r2SCAN+D3(BJ) run on C10H6O6 (C2/c), at 6 GPa finished: lowest ω_opt(Γ) (< 0 if imaginary) = 82.35 cm^-1
MACE-MPA-0 (machine-learned potential) run on Ag2BiGaS4 (I-42m) finished: lowest ω_opt(Γ) (< 0 if imaginary) = 37.98 cm^-1
DFT (PBEsol) run on BiIn₅Se₄ (Immm, No. 71) finished: lowest ω_opt(Γ) (< 0 if imaginary) = 21.92 cm^-1
MACE-MPA-0 (machine-learned potential) run on GaPbIO6 (P312) finished: lowest ω_opt(Γ) (< 0 if imaginary) = 75.83 cm^-1